Calculated properties

one H atom on freestanding h-BN monolayer with a Stone–Thrower–Wales defect, relaxed defect with distinct sides, one designated upper
functional: r2SCAN+rVV10
remark: r2SCAN+rVV10 missed the one such barrier measured; the atom heals the defect; the atom probably desorbs more easily than it passes
barrier to pass through the sheet from where it lands, from above: 1.41 eV
penetration barrier from the landing site, approaching from below: 1.65 eV

monoclinic ZrO2, Cl_O defect, O site type: 3 × Zr at mean 2.09 Å, spin polarization 0 μB at q = +1 and 1 μB at q = 0
functional: HISS
remark: this method missed its lab check
(+1/0) level relative to the valence band maximum: 5.59 eV
(+1/0) level's depth below the conduction band minimum: 0.54 eV